DFT results

Task: estimate the HSE06 result for RbBa2TaO5 (space group Immm, No. 71).
Answer: calculated E_gap 4.79 eV

Task: estimate the HSE06 result for Sn2HfGeN4 (space group Cm, No. 8) (uniaxial strain ε = +1% along [010]).
Answer: calculated E_gap 1.87 eV

Task: estimate the LDA result for HfZrSnC (space group P-6m2, No. 187).
Answer: calculated E_gap 0.00 eV

Task: estimate the HSE06 result for SnSi5 (space group I-4m2, No. 119) (uniaxial strain ε = +3% along [001]).
Answer: calculated E_gap 0.77 eV

Task: estimate the optB88-vdW result for CaGa2S2Se2 (space group Cccm, No. 66) (cell parameters taken from SrGa2S2Se2).
Answer: calculated E_gap 2.03 eV

Task: estimate the PBEsol result for NbMoN (space group P4/nmm) (-1% biaxial strain in the (001) plane).
Answer: calculated E_gap 0.00 eV

Task: estimate the HSE12 result for CIN (space group R3m) (at 2 GPa).
Answer: calculated E_gap 5.80 eV

Q: What does HSE06 give for CdZn2SeTe2 (space group P3m1)?
A: The calculated E_gap is 1.04 eV.

Task: estimate the HISS result for Hf2MoCN2 (space group Imm2, No. 44).
Answer: calculated E_gap 0.00 eV

Task: estimate the PBEsol result for Sc3PS2 (space group Immm, No. 71).
Answer: calculated E_gap 0.00 eV

Task: estimate the rSCAN result for PdNiTe4 (space group P2/m, No. 10) (sheared by +2.25% between the [001] and [010] axes).
Answer: calculated E_gap 0.00 eV

Task: estimate the B3PW91 result for LiLuTe2 (space group R-3m, No. 166).
Answer: calculated E_gap 2.13 eV